Compound, Space group, Case, Theory, Density of states within about 0.4 eV of the Fermi energy [states/eV per atom]
tetragonal Ga10La2Ni, "I4/mmm, no. 139", "neutral gallium vacancy (VGa) (site 3 of 4), 26-site supercell", mTASK, 0.248